MgSi(BO3)2 (R-3) by DFT (r2SCAN) → field gradient Vzz (B) 2.92 ×10²¹ V/m², field gradient's asymmetry (B) 0.00, quadrupole coupling size (B) 2.87 MHz, highest NQR line (B) 1.43 MHz, field gradient Vzz (O) -8.43 ×10²¹ V/m², field gradient's asymmetry (O) 0.89
PrCuIn (P-62m) by DFT (r2SCAN) → field gradient Vzz (In) 5.98 ×10²¹ V/m², field gradient's asymmetry (In) 0.48, quadrupole coupling size (In) 112 MHz, highest NQR line (In) 18.2 MHz
YNiB4 (Cmmm) by DFT (r2SCAN) → field gradient Vzz (Y) 0.07 ×10²¹ V/m², field gradient's asymmetry (Y) 0.34, field gradient Vzz (Ni) 2.88 ×10²¹ V/m², field gradient's asymmetry (Ni) 0.37, quadrupole coupling size (Ni) 11.3 MHz, highest NQR line (Ni) 5.77 MHz
LaNiAs2 (P4/nmm) by DFT (r2SCAN) → field gradient Vzz (La) -4.91 ×10²¹ V/m², field gradient's asymmetry (La) 0.00, quadrupole coupling size (La) 24.4 MHz, highest NQR line (La) 5.24 MHz, field gradient Vzz (Ni) 2.01 ×10²¹ V/m², field gradient's asymmetry (Ni) 0.00
ScZr2AuN (P4/mmm) by DFT (r2SCAN) → field gradient Vzz (Sc) -6.51 ×10²¹ V/m², field gradient's asymmetry (Sc) 0.00, quadrupole coupling size (Sc) 34.6 MHz, highest NQR line (Sc) 7.42 MHz, field gradient Vzz (Zr) -14.7 ×10²¹ V/m², field gradient's asymmetry (Zr) 0.28
Sc4Ni2Zn5 (P2/m) by DFT (r2SCAN) → field gradient Vzz (Ni) 6.91 ×10²¹ V/m², field gradient's asymmetry (Ni) 0.24, quadrupole coupling size (Ni) 27.1 MHz, highest NQR line (Ni) 13.7 MHz
KRuRhAs2 (I-4m2) by DFT (r2SCAN) → field gradient Vzz (K) -1.53 ×10²¹ V/m², field gradient's asymmetry (K) 0.00, quadrupole coupling size (K) 2.23 MHz, highest NQR line (K) 1.12 MHz, field gradient Vzz (Ru) 2.20 ×10²¹ V/m², field gradient's asymmetry (Ru) 0.00
AgFe2S3 (P21/c) by DFT (r2SCAN) → field gradient Vzz (Ag) -3.54 ×10²¹ V/m², field gradient's asymmetry (Ag) 0.77